DFT results

The reaction O-H* + AsCl3 → O-AsCl2* + HCl (first ligand exchange) on hydroxylated α-Al2O3(0001) surface bearing 15.3 bridging OH per nm² (slab area 1.37 nm² per cell) was studied in RPBE//r2SCAN+rVV10 (remark: not checked against measurements), where its pre-reaction adsorption energy (negative = energetically favorable) equals 0.07 eV, its reaction energy from separated reactants to separated products equals 0.48 eV, its energy of reaction with all products still adsorbed, relative to the isolated reactants equals 0.45 eV and its desorption energy of the gaseous byproduct equals 0.03 eV.

Within r2SCAN + T-matrix and Boltzmann transport, interstitial Si in zinc-blende GaAs (space group F-43m) (neutral, 1e20 defects/cm³) (remark: this method missed its lab check; its structure depends on the supercell's size) is found to have a phonon thermal conductivity degradation (T = 300 K) of 64 % and a Δ(1/κ) at 300 K of 43 m K/kW.